Simulation summary

According to LDA, Al$_3$Ga$_5$Sb$_7$As in Pm, #6 (remark: doubtful: it includes the strain energy of another functional's geometry) has a mixing enthalpy with respect to Amm2 Ga$_5$Al$_3$Sb$_8$ and Amm2 Ga$_5$Al$_3$As$_8$ of 16.59 meV/atom.